First-principles data

MgMoO4 in C2/c by DFT-PBEsol (remark: without LO-TO splitting) → highest phonon wavenumber at q = 0 (without LO–TO splitting) 868 cm⁻¹
MgO4Ti2 in Fd-3m by hybrid DFT (HSE06) (remark: without LO-TO splitting) → highest phonon wavenumber at q = 0 (without LO–TO splitting) 648 cm⁻¹
I6PbTlY in P312 by DFT-PBEsol (remark: without LO-TO splitting) → highest phonon wavenumber at q = 0 (without LO–TO splitting) 158 cm⁻¹
PdY in Cmcm by DFT-PBEsol (remark: without LO-TO splitting) → highest phonon wavenumber at q = 0 (without LO–TO splitting) 172 cm⁻¹
WMoRh2 in Pmmm by DFT-PBEsol (remark: without LO-TO splitting) → highest phonon wavenumber at q = 0 (without LO–TO splitting) 243 cm⁻¹
GePb3Sn4 in Pmm2 by DFT (r2SCAN) (remark: without LO-TO splitting) → highest phonon wavenumber at q = 0 (without LO–TO splitting) 195 cm⁻¹
As2BaTi in P63/mmc, in the BaHfAs2 lattice by DFT-PBEsol (remark: without LO-TO splitting) → highest phonon wavenumber at q = 0 (without LO–TO splitting) 229 cm⁻¹
PtS3TeTi in P3m1 by rVV10 (remark: without LO-TO splitting) → highest phonon wavenumber at q = 0 (without LO–TO splitting) 311 cm⁻¹
V3Fe in Pm-3n, -2.25% biaxial strain in the (001) plane by PET-OMat-S (machine-learned potential) (remark: without LO-TO splitting) → highest phonon wavenumber at q = 0 (without LO–TO splitting) 383 cm⁻¹
BiGa2O8P in Cmmm by SevenNet-0 (machine-learned potential) (remark: without LO-TO splitting) → highest phonon wavenumber at q = 0 (without LO–TO splitting) 757 cm⁻¹
AlGa3La4 in Cm, ε_biax = +1% in the (001) plane by CHGNet 0.3.0 (machine-learned potential) (remark: doubtful: it relaxed to a cell whose proportions differ from the given one's by over 8%; without LO-TO splitting) → highest phonon wavenumber at q = 0 (without LO–TO splitting) 164 cm⁻¹
FeGa5Hf in P4/mmm, ε_[100] = -1.2%, uniaxial by hybrid DFT (HSE06) (remark: without LO-TO splitting) → highest phonon wavenumber at q = 0 (without LO–TO splitting) 315 cm⁻¹